Calculated properties

amorphous SiO2 with 4.1 OH per nm², reaction Ru(PhEt)(Et-chd) → Ru(PhEt)* + Et-chd (Ru(PhEt)(Et-chd) = (1-ethyl-1,4-cyclohexadiene)(ethylbenzene)ruthenium) at a full inhibitor layer of (dimethylamino)trimethylsilane (bound by SiMe3(NMe2) + H* → SiC3H9* + C2H7N; 2.8 per nm²), less one molecule per cell,, 1.45 nm² cell, gas at 10 Pa by transition-state theory on r2SCAN+rVV10 (remark: not checked against measurements; a spectator ligand has slipped on or left its metal; from a constrained structure, not a true saddle; one patch of a glass that a learned potential made; the constraint may raise the top; the slab has a lower form; the top is only rough; with estimated vibrations) → common logarithm of the net per-site reaction rate in s⁻¹ at 150 °C, competition from other reactions ignored -31.2, common logarithm of the net per-site reaction rate in s⁻¹ at 250 °C, competition from other reactions ignored -25.7, common logarithm of the net per-site reaction rate in s⁻¹ at 350 °C, competition from other reactions ignored -21.9